SrMgGe2 in Pnma was studied in r²SCAN, where its shortest Ge–Ge distance equals 2.56 Å, its nearest-neighbour Mg–Ge distance equals 2.70 Å and its nearest-neighbour Sr–Ge distance equals 3.25 Å.
CoV3(PO4)6 in P1 was studied in r2SCAN+U, where its nearest-neighbour P–O distance equals 1.49 Å, its nearest-neighbour V–O distance equals 1.80 Å and its nearest-neighbour Co–O distance equals 1.91 Å.
GeSi2O6 in C2/c was studied in r²SCAN, where its nearest-neighbour Si–O distance equals 1.61 Å and its nearest-neighbour Ge–O distance equals 1.74 Å.
La6CoIr2Pd in R3 was studied in r²SCAN, where its nearest-neighbour La–Co distance equals 2.76 Å, its nearest-neighbour La–Ir distance equals 2.90 Å and its nearest-neighbour La–Pd distance equals 2.98 Å.
Na2DyMoO4(PO4) in Ibca was studied in r²SCAN, where its nearest-neighbour P–O distance equals 1.53 Å, its nearest-neighbour Mo–O distance equals 1.76 Å, its nearest-neighbour Dy–O distance equals 2.27 Å and its nearest-neighbour Na–O distance equals 2.27 Å.
Within r2SCAN+U+rVV10, FeVO4 (ferric vanadate) in P-1 is found to have a nearest-neighbour V–O distance of 1.66 Å and a nearest-neighbour Fe–O distance of 1.93 Å.
Mg8Ga2Sn in C2/m was studied in r²SCAN, where its nearest-neighbour Mg–Ga distance equals 2.73 Å and its nearest-neighbour Mg–Sn distance equals 2.98 Å.
Within r2SCAN+rVV10, CuIn4AlSe8 in P-42m is found to have a nearest-neighbour Al–Se distance of 2.41 Å, a nearest-neighbour Cu–Se distance of 2.42 Å and a nearest-neighbour In–Se distance of 2.56 Å.